Calculated properties

| crystal | space group | theory | remark | calculated band gap [eV] |
|---|---|---|---|---|
| Ba2MnHfTe5 | Cmc2_1, #36 | HSE06 hybrid DFT | - | 0.80 |
| La3PtCu | C2/m, #12 | r2SCAN meta-GGA | - | 0.00 |
| RuRh3Pt12 | P4/mmm, #123 | r2SCAN meta-GGA | - | 0.00 |
| Ag2IrF7 | C2/c, #15 | HSE06 hybrid DFT | - | 2.54 |
| CsCd(CO3)2 | C2/c, #15 | HSE06 hybrid DFT | - | 0.00 |
| Fr2LiEuBr6 | Fm-3m | HSE06 hybrid DFT | - | 1.41 |
| Ba3SrSb2O9 | P-3m1, #164 | HSE06 hybrid DFT | - | 2.74 |
| Tl3SmY2Se6 | C2/m, #12 | HSE06 hybrid DFT | 4f levels left out | 1.74 |